## SnSi5C4Ge2 in P3m1, no. 156, germanium-site phosphorus (3-fold site), 25% P-doped
AM05 results
electronic density of states near the Fermi level (within about 0.4 eV): 0.234 states/eV per atom

## Zn2NiPt in Pmmm, no. 47, (110) slab, d_slab = 10.7 Å
vdW-DF-cx results
work function Φ: 4.62 eV

## GaInAsP in Pmm2, no. 25, neutral missing gallium atom (site 2 of 3), 24-atom simulation cell
DFT (PBEsol) results
average outward displacement of the defect's nearest neighbors: -0.176 Å
largest displacement magnitude among host-lattice atoms: 0.241 Å

## TiS2 in P-3m1, no. 164, two-dimensional crystal, 4 ML
vdW-DF2 results
remark: doubtful: the average over energy may be far from the value at the Fermi level itself, and can even change the other way
electronic density of states near the Fermi level (within about 0.2 eV): 0.136 states/eV per atom

## 2H-GaS
HSE06@PBE results
computed energy gap: 2.25 eV
observed: band gap 2.5 eV

## GaIn4P2Sb3 in Cm, no. 8
PET-OMAD-S (machine-learned potential) results
B0: 50 GPa

## 3R-MoSSe, two-dimensional crystal, 3 ML
HSE06@PBE results
computed smallest direct gap: 1.200 eV

## AlTi4C2As in P-6m2, no. 187, neutral aluminum-on-arsenic antisite, 32-atom simulation cell
DFT (PBEsol) results
electronic density of states near the Fermi level (within about 0.4 eV): 0.428 states/eV per atom

## ZrSSe in P-3m1, no. 164, two-dimensional crystal, 3 ML
PBE+D3(BJ) results
conduction band minimum below the vacuum level: 5.28 eV

## wurtzite CdS in P63mc, no. 186
DFT (PBEsol) results
computed widest band gap in the vicinity of the Fermi level: 1.082 eV
computed occupied-unoccupied gap: 1.082 eV
observed: band gap 2.42 eV (wurtzite, at Γ)

## ZrHf4S10, two-dimensional crystal
hybrid DFT (HSE06) results
VBM depth below vacuum: 6.90 eV

## Hg2SeTe in R3m, no. 160, (11-20) slab, d_slab = 6.7 Å
DFT (PBEsol) results
conduction band minimum below the vacuum level: 4.38 eV

## Sn2Ni3Sb2 in C2/m, no. 12, (001) slab, d_slab = 10.2 Å
DFT (PBEsol) results
work function Φ: 4.46 eV

## MoWN2 in Imm2, no. 44
DFT (PBE) results
lattice parameter a: 2.871 Å
cell parameter along the b axis: 5.750 Å
c-axis lattice parameter: 4.973 Å
mass density: 12.45 g/cm3
⟨dNN⟩: 2.171 Å
smallest interatomic separation: 2.171 Å

## SnSiS4 in P-4m2, no. 115, neutral silicon-on-sulfur antisite (next to 2 Si), relative to the pure elements, supercell of 24 atoms
rVV10 results
formation enthalpy: 2.57 eV

## sapphire (Al2O3)
HSE06@PBE results
computed energy gap: 7.93 eV
observed: band gap 9.0 eV (sapphire, 300 K)

## Hf2SSe2Te in P3m1, no. 156, neutral missing hafnium atom (next to 3 Se and 3 Te), relative to the pure elements, supercell of 24 atoms
PBE+D3(BJ) results
formation enthalpy: 4.75 eV

## Ni in Fm-3m, no. 225, (001) slab, d_slab = 8.7 Å
DFT (PBEsol) results
⟨dNN⟩: 2.414 Å
separation of the film's two opposite outermost atomic planes: 6.836 Å
smallest interatomic separation: 2.406 Å

## YSc2AlN4 in C2/m, (010) surface, 6.4 Å film
DFT (PBEsol) results
conduction band minimum below the vacuum level: 1.87 eV

## KO3Cl phase II in R3m, (11-20) surface, 8.6 Å film
DFT (r2SCAN) results
VBM depth below vacuum: 6.69 eV

## Ge4Si in C2/m, (100) surface, 5.7 Å film, hydrogen-capped
DFT (PBEsol) results
VBM depth below vacuum: 4.94 eV

## rock-salt PbTe in Fm-3m, no. 225, (110) slab, d_slab = 11.6 Å
DFT (PBE) results
conduction band minimum below the vacuum level: 4.24 eV
observed: PbTe (Fm-3m): electron affinity 4.6 eV

## MoSeTe in P63mc, no. 186, two-dimensional crystal, 1-layer
DFT-LDA results
remark: doubtful
VBM depth below vacuum: 5.78 eV

## Ag4BrClI2 in I4mm, no. 107
DFT-LDA results
remark: doubtful: it includes the strain energy of another functional's geometry
mixing enthalpy with respect to P4mm Ag2ClI and P4mm Ag2BrI: -1.752 meV per atom